1. rhombohedral MoSbF6 (space group R-3): HSE06 net magnetization 0.38 Bohr magnetons per atom
2. tetragonal WMn2Zn (space group P4/mmm): HSE12 net magnetization 1.44 Bohr magnetons per atom
3. tetragonal Y2FeO4 (space group I4/mmm), under 2 GPa pressure: r2SCAN (remark: doubtful: the k-mesh, or the interpolation on it, may be too coarse) net magnetization 0.48 Bohr magnetons per atom
4. La2FeNiO6 (space group R-3): r2SCAN (remark: doubtful: the run may have ended in a false, metastable or unconverged electronic or spin state) net magnetization 0.40 Bohr magnetons per atom